Simulation summary

DD-PBE0 + transition-state theory with r²SCAN prefactors gives interstitial hydrogen in amorphous indium silicon zinc oxide (In:Si:Zn = 3:1:2) (145-atom sample no. 6) (remark: a learned potential made the glass; the activation energy is too high, to judge by measurements on In-Ga-Zn oxides) a log10 of the defect's diffusivity in cm²/s (charge +1, at 100 °C) of -16.5, a log10 of the defect's diffusivity in cm²/s (charge +1, at 200 °C) of -13.4, a log10 of the defect's diffusivity in cm²/s (charge +1, at 300 °C) of -11.4 and a log10 of the defect's diffusivity in cm²/s (charge +1, at 400 °C) of -10.1.

DD-PBE0 + transition-state theory with r²SCAN prefactors predicts that hydrogen interstitial defect in a-In-Sn-O, In/Sn = 5/1 (155-atom sample no. 3) (remark: a learned potential made the glass; the activation energy is too high, to judge by measurements on In-Ga-Zn oxides) has a log10 of the defect's diffusivity in cm²/s (charge +1, at 100 °C) of -19.2, a log10 of the defect's diffusivity in cm²/s (charge +1, at 200 °C) of -15.2, a log10 of the defect's diffusivity in cm²/s (charge +1, at 300 °C) of -12.7 and a log10 of the defect's diffusivity in cm²/s (charge +1, at 400 °C) of -10.9.

HSE06 + transition-state theory with r²SCAN prefactors predicts that interstitial H in loosely packed, low-density amorphous InGaZnO4 (5.53 g/cm³) (mean over samples) (remark: a learned potential made the glass; the activation energy is too high, to judge by measurements) has a log10 of the defect's diffusivity in cm²/s (charge +1, at 100 °C) of -18.6.

HSE06 (relaxed in HSE06) + transition-state theory with r²SCAN prefactors predicts that interstitial H in amorphous In-Ga-Zn oxide (In:Ga:Zn = 3:1:1) (168-atom sample no. 8) (remark: a learned potential made the glass; the activation energy is too high, to judge by measurements) has a log10 of the defect's diffusivity in cm²/s (charge +1, at 100 °C) of -19.7 and a log10 of the defect's diffusivity in cm²/s (charge +1, at 200 °C) of -15.6.

HISS + transition-state theory with r²SCAN prefactors gives interstitial hydrogen in amorphous indium gallium zinc oxide (In:Ga:Zn = 1:1:2) (162-atom sample no. 5) (remark: a learned potential made the glass; the activation energy is too high, to judge by measurements) a log10 of the defect's diffusivity in cm²/s (charge +1, at 100 °C) of -19.7 and a log10 of the defect's diffusivity in cm²/s (charge +1, at 200 °C) of -15.8.